- pristine iridium (111) substrate, Cl atom (bonded to 3 Ir of the surface) of reacted SiMeCl3 (split into CH3Cl2Si (on Ir) and Cl (on Ir)), θ = 0.98 nm⁻²: r2SCAN ΔSCF on r2SCAN+rVV10 geometries (remark: its lab check passed, but had no case like this; other products may be lower) core-level Cl 2p3/2 binding energy (from the Fermi level, calibrated to one measured line) 198.75 eV
- pristine ruthenium (0001) substrate, Cl atom (bonded to Zr, and to Ru of the surface; one of 2 alike) of intact adsorbed ZrCl4, θ = 0.99 nm⁻²: PBEsol ΔSCF on r2SCAN+rVV10 geometries (remark: its lab check passed, but had no case like this) core-level Cl 2p3/2 binding energy (from the Fermi level, calibrated to one measured line) 198.65 eV
- amorphous Al<sub>2</sub>O<sub>3</sub> surface at a coverage of 7.2 OH per nm², Cl atom (no bond to the surface; accepting 2 H bonds from O) of reacted Si(nPr)Cl3 (split into C3H7Cl2Si (on O) and Cl (with no bond to the surface)), θ = 0.90 nm⁻²: r2SCAN ΔSCF on r2SCAN+rVV10 geometries (remark: its lab check passed, but had no case like this; one small patch, and a learned potential made the glass; the surface is metastable, as it has a lower form; other products may be lower) core-level Cl 2p3/2 binding energy (from the vacuum level of the adsorbate-free surface, calibrated to one measured line) 202.93 eV
- α-cristobalite SiO<sub>2</sub> (101) with silanol number α<sub>OH</sub> = 4.9 nm⁻² (single silanols), Cl atom (in C3H7Cl3MoO; bonded to Mo; accepting an H bond from O; one of 3 alike) of the adsorbed product of the step O-MoCl4* + iPrOH → O-MoCl3(OiPr)* + HCl (earlier: MoCl5 binds at O-H and loses Cl as HCl), θ = 0.61 nm⁻²: PBEsol ΔSCF on r2SCAN+rVV10 geometries (remark: its lab check passed, but had no case like this; the product may have lower forms) core-level Cl 2p3/2 binding energy (from the vacuum level of the adsorbate-free surface, calibrated to one measured line) 204.42 eV
- bare Mo(110), Cl atom (in Cl3Ta; bonded to Ta, and to Mo of the surface) of reacted TaCl5 (split into Cl3Ta (on Mo) and 2 × Cl (on Mo)), coverage 0.89 per nm²: r2SCAN ΔSCF on r2SCAN+rVV10 geometries (remark: its lab check passed, but had no case like this; other products may be lower) core-level Cl 2p3/2 binding energy (from the Fermi level, calibrated to one measured line) 199.35 eV
- H-covered Si(100)-p(2×1) with all dimers doubly occupied (one H per dimer Si), Cl atom (in Cl3Zr; bonded to Zr; one of 3 alike) of the adsorbed product of the step Si-H* + ZrCl4 → Si-ZrCl3* + HCl, θ = 0.85 nm⁻²: HSE06 ΔSCF on r2SCAN+rVV10 geometries (remark: its lab check passed, but had no case like this; the product may have lower forms) core-level Cl 2p3/2 binding energy (from the vacuum level of the adsorbate-free surface, calibrated to one measured line) 204.22 eV
- AlN(10-10), with one OH on each top Al and one H on each top N, Cl atom (no bond to the surface; accepting an H bond from N, accepting 2 H bonds from O) of reacted HCl (split into Cl (with no bond to the surface) and H (on O)), coverage 1.08 per nm²: PBEsol ΔSCF on r2SCAN+rVV10 geometries (remark: its lab check passed, but had no case like this; the surface is metastable, as it has a lower form; other products may be lower) core-level Cl 2p3/2 binding energy (from the vacuum level of the adsorbate-free surface, calibrated to one measured line) 202.68 eV
- clean surface of InGaZnO<sub>4</sub> in the amorphous phase, Cl atom (in BCl2; bonded to B, and to Zn of the surface) of reacted BCl3 (split into BCl2 (on O and Zn) and Cl (on Ga)), θ = 0.86 nm⁻²: r2SCAN ΔSCF on r2SCAN+rVV10 geometries (remark: its lab check passed, but had no case like this; one small patch, and a learned potential made the glass; other products may be lower) core-level Cl 2p3/2 binding energy (from the vacuum level of the adsorbate-free surface, calibrated to one measured line) 206.06 eV
- hydroxylated (-111) surface of monoclinic HfO<sub>2</sub> with 2.3 terminal and 2.3 bridging OH groups per nm², Cl atom (bonded to Si) of intact adsorbed SiCl4, θ = 0.76 nm⁻²: HSE06 ΔSCF on r2SCAN+rVV10 geometries (remark: its lab check passed, but had no case like this; at best metastable, as a reacted form is lower) core-level Cl 2p3/2 binding energy (from the vacuum level of the adsorbate-free surface, calibrated to one measured line) 204.90 eV
- NiSi(010) (clean surface, Pnma indexing, b = shortest axis), Cl atom (bonded to Si of the surface) of reacted SiHCl3 (split into Cl2HSi (on Ni and Si) and Cl (on Si)), θ = 0.89 nm⁻²: PBEsol ΔSCF on r2SCAN+rVV10 geometries (remark: its lab check passed, but had no case like this; the thin slab distorts; the surface is metastable, as it has a lower form; other products may be lower) core-level Cl 2p3/2 binding energy (from the Fermi level, calibrated to one measured line) 198.74 eV
- pristine rhodium (111) substrate, Cl atom (bonded to 3 Rh of the surface) of reacted SiMeCl3 (split into CH3Cl2Si (on Rh) and Cl (on Rh)), θ = 1.01 nm⁻²: PBEsol ΔSCF on r2SCAN+rVV10 geometries (remark: its lab check passed, but had no case like this; other products may be lower) core-level Cl 2p3/2 binding energy (from the Fermi level, calibrated to one measured line) 198.77 eV
- pristine tungsten (110) substrate, Cl atom (in BCl; bonded to B) of reacted BCl3 (split into BCl (on W) and 2 × Cl (on W)), θ = 0.88 nm⁻²: RPBE ΔSCF on r2SCAN+rVV10 geometries (remark: its lab check passed, but had no case like this; other products may be lower) core-level Cl 2p3/2 binding energy (from the Fermi level, calibrated to one measured line) 198.51 eV